Calculated properties

Compound; System; Theory; Remark; Substrate workfunction (WF) before SAM deposition [eV]
unmodified iridium (111); ordered monolayer of the carboxylic acid C7H6O2 (R-COOH → RCOO* + ½ H2, R = phenyl), molecules packed at 3.93 per nm², 2 to a cell; optB88-vdW on rev-vdW-DF2 geometries; "not checked against measurements; noisy by about 0.05 eV"; 5.77
unmodified aluminum (111); ordered monolayer of the thiol C12H10S (R-SH → RS* + ½ H2, R = biphenyl-4-yl), molecules packed at 4.84 per nm², 2 to a cell; rev-vdW-DF2; not checked against measurements; 4.24
unmodified copper (110); ordered monolayer of the phosphonic acid C10H6F17O3P (R-PO(OH)2 → RPO3H* + ½ H2, R = 1H,1H,2H,2H-perfluorodecyl), molecules packed at 3.19 per nm², 2 to a cell; BEEF-vdW on rev-vdW-DF2 geometries; not checked against measurements; 4.66
unmodified platinum (111); ordered monolayer of the carboxylic acid C12H24O2 (R-COOH → RCOO* + ½ H2, R = undecyl), molecules packed at 4.28 per nm², 2 to a cell; optB88-vdW on rev-vdW-DF2 geometries; "not checked against measurements; noisy by about 0.05 eV"; 6.00
bare Ru(0001); ordered monolayer of the phosphonic acid C6H2F5O3P (R-PO(OH)2 → RPO3H* + ½ H2, R = pentafluorophenyl), 3.17 molecules per nm², 2 per cell; optB88-vdW on rev-vdW-DF2 geometries; "not checked against measurements; noisy by about 0.05 eV"; 5.32
unmodified rhenium (0001); ordered monolayer of the carboxylic acid C7H6O2 (R-COOH → RCOO* + ½ H2, R = phenyl), molecules packed at 3.81 per nm², 2 to a cell; BEEF-vdW on rev-vdW-DF2 geometries; not checked against measurements; 5.24
bare θ-TaN(0001), ending in Ta; ordered monolayer of the amine C4H11N (R-NH2 → RNH2*, R = butyl), 3.84 molecules per nm², 2 per cell; r2SCAN+rVV10 on rev-vdW-DF2 geometries; not checked against measurements; 5.24
unmodified silver (111); ordered monolayer of the phosphonic acid C11H25O3P (R-PO(OH)2 → RPO3H* + ½ H2, R = undecyl), molecules packed at 3.47 per nm², 1 to a cell; optB88-vdW on rev-vdW-DF2 geometries; "not checked against measurements; noisy by about 0.05 eV"; 4.82